Calculated properties

beta-Si3N4, complex formed by a substitutional P impurity at the Si site and a vacant N site (PSi–VN), charge -3, spin 1/2, on the N site with 3 Si at a mean 1.74 Å, about Cs symmetry, nucleus: N with 2 Si at 1.62 to 1.63 Å, 2.51 Å from the atom with the most spin, mean of 2 alike / DD-PBE0 on HSE06 geometries (remark: its atoms moved far from the named sites) / isotropic ¹⁴N hyperfine coupling a 9.01 MHz / axial ¹⁴N hyperfine coupling b (A∥ = a + 2b) 1.87 MHz / quadrupole coupling eQVzz/h of ¹⁴N 1.02 MHz / net spin on the atom (in its Voronoi cell) 0.037 electrons
wurtzite AlN, substitutional Ge impurity at the Al site (GeAl), charge 0, spin 1/2, about Cs symmetry, nucleus: N with 3 Al at 1.86 to 1.89 Å and 1 Ge at 2.00 Å, 2.0 Å from the atom with the most spin / PBEsol on HSE06 geometries (remark: this charge is never the stable one) / isotropic ¹⁴N hyperfine coupling a 69.8 MHz / axial ¹⁴N hyperfine coupling b (A∥ = a + 2b) 4.72 MHz / quadrupole coupling eQVzz/h of ¹⁴N 1.54 MHz / net spin on the atom (in its Voronoi cell) 0.118 electrons
Si2N2O (space group Cmc21), vacancy of Si, charge -3, spin 1/2, about C1 symmetry, nucleus: N with 2 Si at 1.63 Å, 3.0 Å from the atom with the most spin / PBEsol on HSE06 geometries / isotropic ¹⁴N hyperfine coupling a 14.0 MHz / axial ¹⁴N hyperfine coupling b (A∥ = a + 2b) 2.58 MHz / quadrupole coupling eQVzz/h of ¹⁴N -1.05 MHz / net spin on the atom (in its Voronoi cell) 0.058 electrons
hexagonal GaN, complex formed by a substitutional B impurity at the Ga site and the N self-interstitial (B_Ga–N_i), charge +1, spin 1, about Cs symmetry, nucleus: N with 1 N at 1.27 Å, 1 B at 1.61 Å and 1 Ga at 2.12 Å, part of the defect and with the most spin / DD-PBE0 on HSE06 geometries / isotropic ¹⁴N hyperfine coupling a 15.8 MHz / axial ¹⁴N hyperfine coupling b (A∥ = a + 2b) 13.4 MHz / quadrupole coupling eQVzz/h of ¹⁴N 0.82 MHz / net spin on the atom (in its Voronoi cell) 0.812 electrons
BN (space group F-43m), vacancy of B, charge -1, spin 1, about Cs symmetry, nucleus: N with 3 B at 1.49 to 1.51 Å, 2.76 Å from the atom with the most spin / DD-PBE0 on HSE06 geometries / isotropic ¹⁴N hyperfine coupling a 19.1 MHz / axial ¹⁴N hyperfine coupling b (A∥ = a + 2b) 9.59 MHz / quadrupole coupling eQVzz/h of ¹⁴N -0.56 MHz / net spin on the atom (in its Voronoi cell) 0.357 electrons